Computed values

When the reaction H* + H* → H2(g) (recombinative desorption; both atoms leave one Si atom) with both atoms from the first of two neighbouring top atoms that aren't dimerised (SiH-H and SiH-H) on hydrogen-terminated Si(001)-2×1 surface, in-plane strain −3.0% (positive = tensile) (cell cross-section 2.22 nm² parallel to the surface) is calculated with transition-state theory on HSE06-D3(BJ)//r²SCAN+rVV10 (remark: r2SCAN+rVV10 missed its lab check on barriers), the log10(k/s⁻¹) at 400 °C is 0.0, the log10(k/s⁻¹) at 600 °C is 3.4, the log10(k/s⁻¹) at 800 °C is 5.6 and the log10(k/s⁻¹) at 1000 °C is 7.1.

We ran transition-state theory on ωB97M-V//r²SCAN+rVV10 with a CCSD(T) cluster correction on the reaction O-H* + SiH3(NSi2H6) → O-SiH2(NSi2H6)* + H2 (first ligand exchange) on amorphous SiO2 surface with an OH density of 4.1 nm⁻² (cell cross-section 1.45 nm² parallel to the surface) (remark: r2SCAN+rVV10 missed its lab check on barriers; one patch of a glass that a learned potential made) and found that its log10 of the surface reaction rate constant in s⁻¹, starting from the adsorbed state, at 300 °C is -2.8 and its log10 of the surface reaction rate constant in s⁻¹, starting from the adsorbed state, at 400 °C is -0.7.

We ran transition-state theory on r²SCAN+rVV10 on the reaction Cl* + H* → HCl(g) (recombinative desorption) at neighbouring atoms of two dimers in one row (Si-Cl and Ge-H) on otherwise clean Si0.5Ge0.5(001)(2×1) of an unrelaxed epilayer lattice-locked to silicon, −2.0% biaxial strain (cell cross-section 2.36 nm² parallel to the surface) (remark: this method missed its lab check on barriers; one random arrangement of the alloy; the products lie above the transition state; the saddle may be that of another motion) and found that its log10(k/s⁻¹) at 400 °C is -0.3, its log10(k/s⁻¹) at 600 °C is 2.9, its log10(k/s⁻¹) at 800 °C is 4.9 and its log10(k/s⁻¹) at 1000 °C is 6.3.